Simulation summary

| formula | symmetry | system | method | remark | Eb for Sc_Hf⁻ + Sr_Hf⁰ → (Sc_Hf-Sr_Hf)⁻ (positive = bound) [eV] |
|---|---|---|---|---|---|
| monoclinic HfO₂ | P2₁/c, #14 | Sc-on-Hf substitution adjacent to a Sr-on-Hf substitution | PBE0 | the host may rearrange around Sc_Hf–Sr_Hf(-1); the host may rearrange around Sr_Hf(0) | 0.63 |